When U₃RuRh₂Sn₃ (P-6) is calculated with LDA (remark: doubtful: it includes the strain energy of another functional's geometry), the ΔH_mix relative to URuSn (P31m) and URhSn (P31m) is -9.834 meV per atom.